DFT results

At the DFT-r2SCAN level, grain boundary diffusion of O along the Σ7 (321)[-111] symmetric tilt boundary in fcc Au (remark: this method missed its lab check) shows an interstitial O migration energy along [-111] of 0.29 eV and an interstitial O migration energy along [1-45] of 0.43 eV.